Relaxed structures from a DFT study of W on Hf's site near the interface of amorphous HfO2 on monolayer WSe2

They can include metastable forms and reference structures, such as a clean host or a free molecule. Learned potentials proposed many of the starting structures, and made any amorphous part.

A periodic cell (H8Hf49O104Se32W17, charge +1, net moment 1 μB), relaxed in r2SCAN+rVV10:
210
Lattice="13.1978 0 0 0 11.4296 0 0 0 20.1295" pbc="T T T"
Se 8.694 0.697 1.542
Se 7.008 3.546 1.53
Se 10.356 3.545 1.545
Se 8.679 6.435 1.522
Se 2.05 0.687 1.618
Se 5.347 0.718 1.596
Se 11.987 0.699 1.583
Se 0.42 3.548 1.579
Se 3.682 3.523 1.602
Se 2.051 6.421 1.595
Se 5.317 6.414 1.552
Se 11.991 6.408 1.568
Se 0.42 9.273 1.587
Se 3.678 9.313 1.606
Se 7.038 9.301 1.552
Se 10.347 9.285 1.561
W 5.37 2.627 3.244
W 8.686 2.609 3.193
W 11.967 2.602 3.248
W 3.69 5.447 3.235
W 0.403 5.453 3.249
W 7.022 5.468 3.173
W 10.326 5.459 3.2
W 5.361 8.347 3.198
W 8.682 8.335 3.205
W 11.97 8.309 3.241
W 7.041 11.199 3.221
W 10.327 11.183 3.237
W 2.044 2.59 3.275
W 2.062 8.327 3.265
W 0.41 11.166 3.278
W 3.711 11.187 3.285
Se 7.061 3.585 4.847
Se 5.372 6.426 4.824
Se 8.663 6.415 4.843
Se 5.41 0.731 4.926
Se 8.681 0.724 4.89
Se 11.954 0.704 4.926
Se 0.392 3.564 4.929
Se 3.698 3.555 4.912
Se 10.303 3.571 4.883
Se 2.045 6.408 4.902
Se 11.944 6.405 4.909
Se 0.405 9.254 4.935
Se 3.737 9.262 4.923
Se 7.024 9.279 4.869
Se 10.314 9.271 4.902
Se 2.056 0.689 4.954
H 5.936 6.555 7.009
H 2.898 5.714 7.097
O 5.468 3.441 7.264
H 8.383 7.153 7.297
H 0.368 0.362 7.513
O 0.991 2.132 7.738
O 3.565 6.078 7.696
O 0.096 10.886 7.733
O 11 2.44 7.826
O 6.22 6.231 7.882
O 8.299 7.828 7.986
Hf 5.969 1.736 8.066
O 2.764 9.426 8.175
O 4.069 0.948 8.277
O 7.97 1.239 8.472
O 13.066 5.054 8.488
Hf 12.698 3.172 8.585
O 1.026 7.66 8.552
Hf 5.018 4.704 8.746
O 11.898 8.663 8.869
O 10.604 6.435 8.95
O 6.118 11.169 9.03
Hf 2.416 1.916 9.063
Hf 3.01 7.546 9.055
Hf 0.644 9.654 9.102
O 3.183 3.851 9.187
O 5.047 8.666 9.183
Hf 9.95 8.319 9.258
Hf 4.048 10.491 9.27
Hf 9.938 1.986 9.364
Hf 12.645 6.73 9.483
Hf 6.73 7.482 9.462
O 8.755 3.682 9.572
O 5.794 2.857 9.691
O 9.776 11.147 9.745
O 2.091 0.006 9.787
O 8.059 9.281 9.86
W 7.798 11.243 9.89
O 4.424 6.371 10.067
O 0.804 2.862 10.213
O 6.557 5.337 10.227
O 11.681 1.272 10.323
O 11.27 3.615 10.296
Hf 9.871 5.19 10.511
O 1.897 6.236 10.59
O 8.738 7.068 10.649
O 2.278 9.064 10.598
O 13.043 10.546 10.934
O 8.407 1.374 11.036
Hf 7.259 3.363 11.013
Hf 2.293 4.286 11.046
O 3.171 2.135 11.111
O 13.151 7.952 11.127
O 10.478 8.96 11.185
O 11.506 6.081 11.319
O 4.302 10.77 11.323
Hf 11.149 11.052 11.411
O 6.378 7.87 11.555
O 7.093 10.55 11.618
Hf 12.586 2.607 11.803
Hf 1.688 11 11.819
Hf 5.264 6.076 11.898
O 8.811 4.393 12.061
Hf 1.754 7.719 12.088
Hf 8.444 8.722 12.056
O 6.305 1.9 12.258
O 3.762 4.748 12.295
Hf 4.399 1.281 12.39
O 0.803 4.223 12.361
O 3.826 7.826 12.467
O 0.761 1.249 12.635
O 6.284 4.411 12.578
Hf 11.703 7.634 12.621
Hf 5.25 9.365 12.608
O 11.28 1.185 12.801
O 9.366 10.654 12.872
Hf 7.646 0.525 13.123
O 1.359 9.485 13.138
O 2.956 0.171 13.329
O 11.738 3.695 13.315
O 0.448 7.036 13.526
O 9.741 8.029 13.468
O 11.899 9.525 13.612
O 5.61 11.297 13.595
O 8.572 2.262 13.72
O 7.133 8.958 13.667
O 3.702 2.501 13.928
Hf 7.875 4.244 13.921
O 5.255 6.338 14.044
Hf 13.191 5.038 14.125
O 7.984 6.245 14.079
O 11.431 6.189 14.116
Hf 10.528 2.394 14.273
Hf 1.888 1.551 14.444
Hf 4.35 4.357 14.394
O 2.738 5.568 14.574
O 4.794 9.013 14.628
O 0.667 3.12 14.813
Hf 10.238 10.052 14.784
Hf 0.35 9.437 15.02
O 6.294 3.896 15.089
O 9.609 4.257 15.128
Hf 6.648 7.562 15.092
O 7.703 11.357 15.095
Hf 9.754 6.502 15.153
O 10.171 0.666 15.328
Hf 3.502 7.276 15.25
O 1.248 11.25 15.414
Hf 5.635 10.748 15.553
O 2.027 8.563 15.745
O 10.175 8.361 15.914
O 11.946 10.362 15.961
O 11.507 2.597 16.102
O 13.142 5.194 16.14
O 2.3 2.093 16.443
O 7.963 6.847 16.431
O 5.204 7.098 16.399
O 4.258 3.97 16.488
O 6.085 1.139 16.631
O 6.69 9.354 16.575
O 12.852 8.035 16.841
O 4.021 11.08 16.796
Hf 8.33 0.775 16.93
O 8.155 2.852 16.866
Hf 0.251 3.221 16.887
Hf 6.226 3.406 17.08
O 10.222 5.836 17.075
O 2.958 6.591 17.073
Hf 11.412 0.576 17.152
O 9.636 10.591 17.165
Hf 10.107 3.726 17.273
Hf 1.965 0.162 17.391
O 0.103 1.196 17.584
Hf 1.68 8.015 17.818
Hf 10.826 8.889 17.792
Hf 12.379 6.121 17.912
O 9.984 1.684 18.007
O 6.461 5.152 18.046
Hf 3.234 3.133 18.053
O 11.916 4.094 18.168
Hf 4.746 6.5 18.232
O 1.44 3.792 18.336
Hf 8.176 6.441 18.325
O 1.394 9.964 18.283
Hf 5.098 0.515 18.413
O 7.33 0.061 18.533
Hf 7.101 9.443 18.544
O 8.88 8.373 18.587
O 5.242 2.591 18.652
O 11.783 10.524 18.675
O 3.127 1.149 18.763
O 9.017 4.582 18.923
O 0.813 6.625 18.873
O 11.263 7.389 18.944
O 6.47 7.511 18.899
O 3.603 8.107 18.91
H 12.731 10.399 18.881
O 3.646 4.977 19.123
H 4.104 8.939 19.139
O 5.273 10.1 19.141
H 2.724 5.291 19.225
H 8.504 4.001 19.502

A periodic cell (H8Hf49O104Se32W17, charge +2), relaxed in r2SCAN+rVV10:
210
Lattice="13.1978 0 0 0 11.4296 0 0 0 20.1295" pbc="T T T"
Se 6.99 3.53 1.54
Se 8.66 6.42 1.533
Se 2.03 0.669 1.625
Se 5.329 0.702 1.605
Se 8.675 0.681 1.553
Se 11.967 0.681 1.592
Se 0.398 3.532 1.588
Se 3.661 3.505 1.609
Se 10.337 3.528 1.557
Se 2.03 6.405 1.605
Se 5.298 6.398 1.561
Se 11.972 6.391 1.581
Se 0.4 9.255 1.597
Se 3.658 9.297 1.615
Se 7.02 9.286 1.562
Se 10.328 9.268 1.572
W 8.666 2.592 3.205
W 3.67 5.43 3.241
W 10.307 5.442 3.212
W 7.002 5.452 3.182
W 5.342 8.332 3.207
W 8.663 8.319 3.215
W 7.023 11.184 3.232
W 10.308 11.166 3.248
W 2.023 2.572 3.282
W 5.35 2.612 3.252
W 11.948 2.584 3.257
W 0.383 5.436 3.26
W 2.043 8.311 3.275
W 11.95 8.293 3.252
W 0.391 11.149 3.286
W 3.692 11.171 3.293
Se 5.351 6.41 4.83
Se 5.391 0.717 4.936
Se 8.662 0.707 4.902
Se 11.935 0.686 4.934
Se 0.371 3.547 4.938
Se 3.675 3.539 4.916
Se 7.041 3.568 4.855
Se 10.285 3.553 4.894
Se 2.026 6.392 4.91
Se 8.644 6.398 4.852
Se 11.925 6.388 4.92
Se 0.386 9.239 4.945
Se 3.718 9.247 4.931
Se 7.005 9.264 4.878
Se 10.294 9.254 4.913
Se 2.037 0.672 4.961
H 5.936 6.513 6.989
H 2.883 5.716 7.074
O 5.422 3.43 7.258
H 8.394 7.134 7.272
H 0.364 0.38 7.484
O 1.044 2.174 7.719
O 3.531 6.053 7.71
O 0.094 10.922 7.764
O 11.099 2.34 7.859
O 6.197 6.203 7.875
Hf 5.939 1.73 8.029
O 8.295 7.799 7.97
O 2.76 9.416 8.176
O 4.077 0.911 8.28
O 7.925 1.265 8.493
O 13.087 5.105 8.486
Hf 12.755 3.224 8.553
O 1.017 7.681 8.575
Hf 4.981 4.69 8.742
O 11.892 8.684 8.897
O 10.608 6.454 8.967
Hf 2.425 1.893 9.068
Hf 2.996 7.536 9.056
Hf 0.651 9.682 9.116
O 6.132 11.139 9.075
O 3.159 3.831 9.219
Hf 9.93 8.352 9.232
O 5.039 8.645 9.177
Hf 9.963 1.926 9.341
Hf 4.045 10.465 9.275
O 9.582 11.009 9.277
Hf 6.716 7.454 9.443
Hf 12.638 6.764 9.499
O 8.787 3.624 9.59
O 5.777 2.834 9.673
O 7.967 9.244 9.822
W 7.838 11.198 9.835
O 2.109 11.412 9.778
O 4.409 6.356 10.071
O 0.761 2.782 10.21
O 6.54 5.307 10.211
O 11.319 3.539 10.268
Hf 9.9 5.163 10.499
O 11.353 1.094 10.606
O 1.871 6.218 10.618
O 8.736 7.055 10.626
O 2.294 9.046 10.607
O 8.38 1.205 10.978
Hf 7.228 3.404 10.978
O 13.124 10.561 10.976
O 3.18 2.087 11.127
Hf 2.272 4.263 11.069
O 13.121 7.96 11.166
O 10.408 9.043 11.166
O 11.512 6.045 11.335
O 4.285 10.754 11.345
O 6.367 7.849 11.553
O 7.159 10.542 11.602
Hf 12.563 2.539 11.843
Hf 11.318 10.88 11.791
Hf 1.795 10.998 11.829
Hf 5.238 6.069 11.908
O 8.801 4.4 12.039
Hf 1.74 7.714 12.095
Hf 8.438 8.657 12.059
O 6.352 1.9 12.241
O 3.742 4.734 12.303
Hf 4.435 1.289 12.417
O 0.789 4.16 12.374
O 3.818 7.814 12.482
O 0.834 1.236 12.626
O 6.278 4.417 12.566
Hf 5.247 9.341 12.624
Hf 11.699 7.558 12.67
O 9.385 10.644 12.972
Hf 7.67 0.493 13.138
O 11.457 1.093 13.085
O 1.363 9.492 13.152
O 11.722 3.681 13.296
O 3.015 0.157 13.379
O 9.733 7.88 13.39
O 0.443 7.014 13.535
O 11.856 9.556 13.546
O 5.654 11.285 13.595
O 8.627 2.229 13.675
O 7.132 8.919 13.668
O 3.714 2.502 13.935
Hf 7.874 4.204 13.907
O 7.95 6.197 14.117
O 5.23 6.319 14.056
Hf 0.019 5.008 14.155
O 11.453 6.145 14.174
Hf 10.555 2.407 14.345
Hf 4.338 4.358 14.421
Hf 1.903 1.541 14.457
O 2.703 5.558 14.581
O 4.785 9.007 14.635
O 0.649 3.089 14.829
Hf 10.139 10.151 14.925
Hf 0.343 9.474 15.004
O 6.291 3.842 15.072
O 9.593 4.24 15.138
Hf 6.638 7.537 15.116
O 7.752 11.292 15.112
Hf 9.738 6.473 15.163
Hf 3.473 7.269 15.26
O 1.266 11.249 15.43
O 10.086 0.746 15.468
Hf 5.643 10.729 15.567
O 1.982 8.551 15.747
O 10.162 8.365 15.885
O 11.938 10.455 15.892
O 11.518 2.608 16.164
O 13.167 5.178 16.17
O 5.182 7.083 16.402
O 2.301 2.099 16.461
O 4.258 3.98 16.499
O 7.968 6.844 16.452
O 6.118 1.117 16.63
O 6.677 9.334 16.593
O 4.033 11.081 16.802
O 8.162 2.852 16.894
Hf 0.266 3.21 16.919
O 12.794 8.061 16.873
Hf 8.333 0.788 16.957
Hf 6.231 3.412 17.082
O 10.239 5.817 17.077
O 2.935 6.593 17.079
Hf 11.417 0.574 17.226
O 9.648 10.553 17.157
Hf 10.109 3.722 17.329
Hf 1.977 0.163 17.414
O 0.113 1.186 17.62
Hf 1.66 8.02 17.828
Hf 10.822 8.832 17.804
Hf 12.375 6.096 17.94
O 6.45 5.153 18.043
O 9.982 1.674 18.074
Hf 3.242 3.131 18.076
O 11.923 4.086 18.215
Hf 4.727 6.501 18.244
O 1.385 9.967 18.294
Hf 5.113 0.509 18.424
O 1.448 3.779 18.372
Hf 8.155 6.436 18.354
O 7.341 0.04 18.555
O 5.256 2.586 18.644
O 8.866 8.36 18.598
Hf 7.088 9.431 18.573
O 11.796 10.467 18.664
O 3.143 1.145 18.777
O 0.804 6.633 18.887
O 6.452 7.5 18.917
O 3.584 8.113 18.904
H 12.745 10.339 18.87
O 9.007 4.585 18.95
O 11.235 7.344 18.971
O 3.649 4.974 19.135
H 4.08 8.943 19.147
O 5.261 10.095 19.149
H 2.726 5.279 19.262
H 8.509 4.008 19.548

A periodic cell (H8Hf49O104Se32W17, net moment 2 μB), relaxed in r2SCAN+rVV10:
210
Lattice="13.1978 0 0 0 11.4296 0 0 0 20.1295" pbc="T T T"
Se 8.634 0.585 1.546
Se 6.952 3.432 1.528
Se 8.621 6.322 1.528
Se 1.984 0.576 1.613
Se 5.288 0.606 1.583
Se 11.924 0.588 1.588
Se 0.357 3.436 1.585
Se 3.62 3.407 1.597
Se 10.294 3.433 1.554
Se 1.992 6.305 1.609
Se 5.26 6.295 1.552
Se 11.933 6.289 1.585
Se 0.359 9.158 1.593
Se 3.615 9.195 1.607
Se 6.978 9.184 1.557
Se 10.287 9.172 1.569
W 5.309 2.509 3.237
W 8.622 2.494 3.199
W 3.633 5.325 3.235
W 6.963 5.349 3.175
W 10.263 5.345 3.211
W 5.299 8.228 3.197
W 8.621 8.22 3.21
W 11.91 8.196 3.249
W 6.974 11.086 3.218
W 10.264 11.071 3.241
W 1.986 2.477 3.276
W 11.906 2.489 3.255
W 0.344 5.336 3.261
W 2.003 8.214 3.272
W 0.349 11.055 3.28
W 3.651 11.074 3.273
Se 5.309 6.3 4.817
Se 5.338 0.612 4.909
Se 8.61 0.607 4.894
Se 11.892 0.59 4.931
Se 0.334 3.446 4.935
Se 3.648 3.433 4.919
Se 6.992 3.464 4.851
Se 10.239 3.454 4.891
Se 1.99 6.29 4.905
Se 8.598 6.301 4.853
Se 11.883 6.292 4.918
Se 0.346 9.146 4.941
Se 3.679 9.154 4.924
Se 6.958 9.168 4.87
Se 10.252 9.159 4.906
Se 2.002 0.576 4.951
H 5.816 6.922 6.968
H 2.853 5.953 7.072
O 5.501 3.473 7.327
H 8.495 7.302 7.285
H 0.425 0.513 7.446
O 0.18 11.016 7.627
O 3.523 6.286 7.687
O 0.952 2.168 7.758
O 6.155 6.537 7.788
O 11.014 2.359 7.865
O 8.417 7.966 7.984
O 4.017 1.033 8.182
O 2.847 9.512 8.242
Hf 5.894 1.808 8.343
O 6.141 10.911 8.429
O 0.996 7.812 8.498
O 7.931 1.393 8.565
Hf 12.68 3.202 8.617
Hf 5.036 4.903 8.633
O 12.893 5.111 8.553
O 11.933 8.843 8.922
Hf 2.439 1.994 9.042
O 3.209 3.889 9.037
Hf 0.681 9.836 9.048
O 10.645 6.606 9.064
Hf 2.946 7.643 9.143
Hf 4.252 10.588 9.22
Hf 9.836 1.946 9.337
Hf 10.015 8.483 9.298
Hf 6.805 7.699 9.423
O 4.936 8.56 9.39
Hf 12.719 6.844 9.534
O 8.884 3.789 9.654
O 2.139 0.075 9.753
O 5.862 3.341 9.767
O 8.113 9.431 9.916
O 10.256 0.03 10.002
W 7.441 11.349 9.97
O 6.452 5.82 10.077
O 0.904 3.032 10.213
O 3.981 6.022 10.227
O 5.725 0.922 10.337
O 11.49 2.917 10.361
O 1.58 6.345 10.543
Hf 9.75 5.411 10.594
O 2.103 9.091 10.626
O 8.702 7.148 10.705
Hf 2.484 4.475 10.932
O 13.076 10.811 10.866
O 8.301 1.408 11.133
O 3.244 2.233 11.079
Hf 7.342 3.293 11.069
O 12.996 8.028 11.25
O 10.445 8.941 11.267
O 11.471 5.973 11.408
O 4.148 10.645 11.354
O 6.356 7.963 11.604
Hf 11.226 10.913 11.65
Hf 5.244 6.145 11.848
O 7.034 10.492 11.802
Hf 1.845 11.069 11.759
Hf 12.883 2.788 11.922
O 8.91 4.364 12.121
Hf 1.664 7.781 12.108
Hf 8.392 8.814 12.116
Hf 4.566 1.306 12.224
O 0.986 4.4 12.391
O 6.444 4.615 12.418
O 3.811 4.736 12.396
O 3.749 7.826 12.435
O 11.384 1.31 12.582
O 6.405 2.145 12.636
Hf 5.206 9.391 12.64
O 0.889 1.328 12.669
Hf 11.633 7.59 12.713
O 9.364 10.644 12.944
O 1.383 9.605 13.092
Hf 7.665 0.55 13.192
O 3.079 0.259 13.261
O 11.957 3.747 13.44
O 9.708 8.011 13.543
O 11.854 9.605 13.526
O 5.627 11.336 13.629
O 0.418 7.266 13.686
O 8.701 2.22 13.81
O 7.121 8.925 13.793
O 3.799 2.523 13.921
Hf 7.845 4.146 13.919
O 7.982 6.148 14.148
O 5.193 6.341 14.051
Hf 10.657 2.396 14.209
O 11.5 6.176 14.214
Hf 0.207 5.13 14.254
Hf 2.039 1.576 14.443
Hf 4.255 4.391 14.428
O 2.575 5.633 14.572
O 4.704 9.034 14.644
O 0.851 3.192 14.87
Hf 0.405 9.475 14.887
Hf 10.19 9.979 14.857
O 10.472 0.588 15.139
O 6.219 3.913 15.062
O 9.634 4.209 15.129
Hf 6.643 7.473 15.108
O 7.783 11.334 15.145
Hf 9.764 6.414 15.193
Hf 3.451 7.312 15.272
O 1.319 11.248 15.363
Hf 5.655 10.707 15.555
O 1.939 8.552 15.797
O 10.213 8.258 15.975
O 12.018 10.186 15.983
O 11.553 2.574 16.086
O 13.175 5.178 16.261
O 5.158 7.089 16.408
O 2.373 2.033 16.484
O 4.212 4.007 16.549
O 7.961 6.808 16.471
O 6.67 9.308 16.605
O 6.09 1.077 16.657
O 4.035 11.02 16.799
O 8.124 2.805 16.873
Hf 0.264 3.178 16.909
Hf 11.457 0.503 17.041
Hf 8.311 0.719 17.005
O 9.686 10.552 17.004
Hf 6.191 3.372 17.053
O 10.201 5.755 17.121
O 2.906 6.576 17.075
O 12.772 7.888 17.106
Hf 10.099 3.658 17.247
Hf 1.986 0.085 17.373
O 0.13 1.118 17.533
Hf 10.874 8.785 17.828
O 10.001 1.589 17.924
Hf 1.604 7.942 17.881
O 6.459 5.094 18.037
Hf 3.225 3.072 18.104
Hf 12.352 6.024 18.084
O 11.889 3.981 18.2
Hf 4.718 6.423 18.223
Hf 8.2 6.386 18.349
O 1.407 9.907 18.311
Hf 5.081 0.453 18.428
O 1.415 3.675 18.413
O 5.236 2.54 18.643
O 8.854 8.355 18.587
Hf 7.045 9.347 18.57
O 7.345 11.405 18.575
O 11.739 10.495 18.662
O 3.127 1.064 18.786
O 9.002 4.494 18.923
O 6.448 7.423 18.92
O 3.579 8.01 18.949
H 12.678 10.403 18.911
O 0.825 6.52 18.996
O 11.14 7.266 19.048
O 3.6 4.939 19.147
H 4.062 8.846 19.178
O 5.236 10.047 19.167
H 2.679 5.257 19.258
H 8.459 3.913 19.473

A periodic cell (H8Hf49O104Se32W17, net moment 2 μB), relaxed in r2SCAN+rVV10:
210
Lattice="13.1978 0 0 0 11.4296 0 0 0 20.1295" pbc="T T T"
Se 2.064 0.715 1.631
Se 5.37 0.743 1.61
Se 8.711 0.723 1.568
Se 12.003 0.725 1.605
Se 3.704 3.549 1.632
Se 0.44 3.574 1.611
Se 7.028 3.569 1.565
Se 10.374 3.568 1.58
Se 2.075 6.434 1.625
Se 5.335 6.426 1.586
Se 8.696 6.448 1.556
Se 12.019 6.419 1.613
Se 0.437 9.291 1.605
Se 3.696 9.325 1.618
Se 7.055 9.316 1.577
Se 10.364 9.303 1.586
W 8.702 2.63 3.228
W 7.039 5.485 3.211
W 10.345 5.48 3.236
W 5.377 8.364 3.221
W 8.7 8.353 3.23
W 7.057 11.219 3.241
W 2.066 2.611 3.301
W 5.39 2.644 3.272
W 11.989 2.624 3.278
W 0.432 5.475 3.289
W 3.709 5.468 3.274
W 2.08 8.345 3.281
W 11.989 8.331 3.267
W 0.429 11.187 3.294
W 3.729 11.207 3.288
W 10.345 11.204 3.259
Se 5.417 0.739 4.938
Se 8.697 0.739 4.915
Se 11.974 0.721 4.949
Se 3.722 3.57 4.946
Se 7.072 3.601 4.888
Se 10.324 3.591 4.915
Se 2.071 6.442 4.941
Se 5.389 6.45 4.859
Se 8.681 6.439 4.878
Se 11.967 6.429 4.943
Se 3.751 9.292 4.929
Se 7.04 9.301 4.891
Se 10.332 9.293 4.925
Se 2.078 0.703 4.969
Se 0.419 3.581 4.962
Se 0.427 9.278 4.954
H 6.032 6.646 7.02
H 2.808 5.255 7.321
H 8.395 7.287 7.329
O 5.523 3.486 7.396
H 0.246 0.259 7.588
O 3.484 5.85 7.672
O 0.815 2.059 7.769
O 0.003 10.767 7.775
O 10.837 2.498 7.854
O 6.199 6.374 7.935
O 8.323 7.935 8.044
O 3.587 9.079 8.044
O 3.98 0.835 8.174
Hf 5.816 1.757 8.304
O 7.718 1.055 8.37
O 13.083 5.003 8.432
O 0.913 7.739 8.427
Hf 12.541 3.14 8.658
Hf 5.035 4.789 8.789
Hf 2.863 7.469 8.848
O 10.582 6.363 8.917
O 11.806 8.634 8.896
Hf 2.321 1.851 9
Hf 9.631 1.76 9.203
O 3.169 3.759 9.222
O 5.907 9.483 9.321
Hf 0.402 9.631 9.294
Hf 12.613 6.665 9.435
Hf 9.92 8.264 9.381
Hf 4.065 10.478 9.368
Hf 6.77 7.628 9.544
O 8.763 3.598 9.626
O 9.656 11.115 9.728
O 1.998 11.321 9.654
O 5.698 3.046 9.844
O 5.667 0.5 10.044
O 4.508 6.807 9.957
W 7.482 11.063 9.957
O 8.171 9.187 10.115
O 0.777 2.787 10.228
O 11.417 1.437 10.289
O 6.478 5.419 10.28
O 2.326 8.977 10.3
O 11.497 3.879 10.411
Hf 9.896 5.152 10.512
O 1.798 6.21 10.502
O 8.779 7 10.731
O 8.238 1.347 10.981
Hf 2.193 4.302 10.989
O 13.171 8.091 11.009
O 12.955 10.744 10.965
O 3.026 1.775 11.052
Hf 7.242 3.345 11.09
O 11.486 6.252 11.276
O 10.511 9 11.275
Hf 10.987 11.139 11.378
O 4.071 10.552 11.472
O 6.403 7.874 11.661
Hf 12.52 2.687 11.82
O 7.007 10.414 11.835
Hf 1.72 11.303 11.757
Hf 5.231 6.142 11.87
Hf 1.793 7.813 11.949
O 8.809 4.394 12.072
O 3.751 4.78 12.102
Hf 4.505 1.171 12.238
Hf 8.451 8.74 12.187
O 6.336 1.984 12.441
O 0.782 4.239 12.375
O 3.786 7.8 12.492
Hf 11.748 7.712 12.611
O 0.758 1.372 12.715
O 6.259 4.48 12.656
Hf 5.246 9.35 12.697
O 11.27 1.243 12.791
O 1.446 9.628 12.949
O 9.381 10.688 12.924
Hf 7.645 0.528 13.161
O 2.992 0.297 13.321
O 11.76 3.737 13.395
O 0.533 7.041 13.368
O 9.83 8.114 13.589
O 11.988 9.575 13.589
O 5.579 11.31 13.638
O 8.619 2.271 13.749
O 3.798 2.581 13.771
O 7.155 8.948 13.83
Hf 7.934 4.271 13.936
O 5.28 6.389 14.016
O 8.07 6.274 14.116
O 11.5 6.257 14.127
Hf 0.038 5.097 14.165
Hf 10.554 2.39 14.312
Hf 4.487 4.362 14.343
Hf 2.016 1.715 14.419
O 2.821 5.512 14.545
O 4.734 9.027 14.688
Hf 0.52 9.682 14.8
Hf 10.355 10.014 14.836
O 0.73 3.225 14.864
O 6.388 3.952 15.147
O 7.693 11.384 15.137
O 9.647 4.264 15.164
Hf 9.833 6.513 15.212
Hf 3.472 7.258 15.219
Hf 6.677 7.522 15.154
O 10.212 0.645 15.348
O 1.402 11.37 15.362
Hf 5.659 10.744 15.588
O 1.855 8.475 15.662
O 12.111 10.407 15.901
O 10.279 8.344 16.015
O 11.542 2.583 16.133
O 13.112 5.24 16.213
O 2.386 2.13 16.436
O 5.174 7.038 16.387
O 4.33 3.97 16.471
O 8.011 6.84 16.488
O 6.668 9.325 16.63
O 6.104 1.142 16.683
O 4.055 11.082 16.833
O 8.2 2.812 16.907
Hf 0.263 3.255 16.908
Hf 8.389 0.738 16.963
Hf 6.274 3.406 17.114
O 10.255 5.799 17.124
O 2.91 6.621 17.052
Hf 11.474 0.54 17.158
O 12.72 7.96 17.189
O 9.746 10.553 17.159
Hf 10.13 3.698 17.307
Hf 2.015 0.192 17.38
O 0.164 1.199 17.571
Hf 1.588 7.984 17.813
Hf 10.85 8.809 17.927
O 10.037 1.638 18.029
Hf 3.275 3.156 18.041
O 6.485 5.151 18.084
Hf 12.354 6.077 18.105
O 11.927 4.025 18.236
Hf 4.73 6.509 18.232
O 1.428 9.963 18.219
Hf 5.121 0.534 18.446
O 1.471 3.783 18.354
Hf 8.198 6.432 18.383
O 7.378 0.024 18.554
O 8.848 8.387 18.65
Hf 7.062 9.421 18.597
O 5.263 2.612 18.688
O 11.867 10.478 18.678
O 3.15 1.174 18.77
H 12.829 10.345 18.812
O 6.447 7.488 18.935
O 3.573 8.098 18.903
O 9.026 4.553 18.957
O 0.855 6.58 18.978
O 3.638 5 19.123
O 11.101 7.244 19.114
H 2.71 5.306 19.22
H 4.041 8.932 19.159
O 5.262 10.129 19.201
H 8.502 3.973 19.526
